compound, case, theory, remark, result
an isolated pair of neutral N and Ir atoms, "lowest electronic state found, relative to the separate atoms", scalar-relativistic r2SCAN, not checked against measurements, interaction energy ΔE_int at 0.2 Å 8447.0 eV; interaction energy ΔE_int at 0.25 Å 5191.3 eV; interaction energy ΔE_int at 0.3 Å 3380.9 eV; interaction energy ΔE_int at 0.35 Å 2264.7 eV; interaction energy ΔE_int at 0.4 Å 1564.0 eV; interaction energy ΔE_int at 0.45 Å 1113.3 eV
"Fe–Lu pair (neutral atoms, isolated)", "lowest electronic state found, relative to the separated-atom limit", scalar-relativistic MP2, not checked against measurements, interaction energy ΔE_int at 1.1 Å 64.29 eV
"Be–Si pair (neutral atoms, isolated)", "lowest electronic state found, relative to the separated-atom limit", scalar-relativistic PBE0, not checked against measurements, interaction energy ΔE_int at 0.6 Å 111.3 eV; interaction energy ΔE_int at 0.7 Å 68.81 eV; interaction energy ΔE_int at 0.8 Å 45.15 eV; interaction energy ΔE_int at 0.9 Å 31.08 eV; interaction energy ΔE_int at 1 Å 22.02 eV; interaction energy ΔE_int at 1.1 Å 15.77 eV
an isolated pair of neutral Li atoms, "lowest electronic state found, relative to the separate atoms", scalar-relativistic MP2, not checked against measurements, interaction energy ΔE_int at 0.25 Å 203.7 eV; interaction energy ΔE_int at 0.3 Å 148.2 eV; interaction energy ΔE_int at 0.35 Å 110.1 eV; interaction energy ΔE_int at 0.4 Å 82.89 eV; interaction energy ΔE_int at 0.45 Å 62.99 eV; interaction energy ΔE_int at 0.5 Å 48.31 eV